## Ag2GeTe3 in Cc
LDA results
calculated occupied-unoccupied gap: 0.086 eV

## CoCrP2 in P21/m, (010) slab, thickness t = 7.7 Å
GGA-PBEsol results
density of states N(E) averaged over approximately EF ± 0.2 eV: 0.836 states/eV per atom
near-EF spin polarization: -9.40 %
largest atomic spin magnetic moment: 1.271 μB

## Ag6Ba2La in P6/mmm
GGA-PBEsol results
calculated band-gap energy: 0.00 eV

## Cu6MnPt2 in C2/m, (100) slab, thickness t = 15.8 Å
GGA-PBEsol results
remark: not the ground state
E_surf: 1.99 J/m^2

## AlAuC2Nb4 in P-6m2, (11-20) slab, thickness t = 7.8 Å
BEEF-vdW results
remark: doubtful: it includes the strain energy of another functional's geometry
E_surf: 2.51 J/m^2

## NiPt8 in I4/mmm
GGA-PBEsol results
wavenumber of the lowest-lying optical phonon at the Brillouin zone centre (negative if imaginary): 96.26 cm⁻¹

## AlTa3, (010) slab, approximately 10 Å thick, indexed in the unit cell of the ordered structure
TM results
E_vac − EF: 4.52 eV

## ordered AgSe0.5S1.5 in Cc
GGA-PBEsol results
remark: doubtful
me*: 0.45 m_e